Calculated properties

r²SCAN predicts that Al₂Se₃S₂ (space group Cm) (uniaxial strain ∥ [010]: +2%, transverse dimensions constant) has an electron effective mass of 0.68 m₀.
MS2 gives paraelectric BaAl₂O₄ an electron effective mass of 0.45 m₀.